{"compound": "RbHg", "space_group": "No. 2", "method": "HSE12s+SOC", "calculated band gap [eV]": 0.00, "expt.": "RbHg (phase not stated): band gap = 0 eV (a metal, no gap)"}
{"compound": "Ti3O4", "space_group": "Fmmm", "method": "SevenNet-l3i5 (machine-learned potential)", "volume [Å³/atom]": 10.1}
{"compound": "Hf2NbCN2", "space_group": "No. 107", "system": "(100) facet, 9.5 Å thin film", "method": "DFT (r2SCAN)", "density of states within about 0.2 eV of the Fermi level [states/eV per atom]": 0.426}
{"compound": "PtSSe", "space_group": "P-3m1", "system": "neutral Se vacancy, 24-atom cell, from the pure elements", "method": "PET-OMat-S (machine-learned potential)", "remark": "doubtful: it includes the strain energy of another functional's geometry", "formation energy [eV]": 1.58}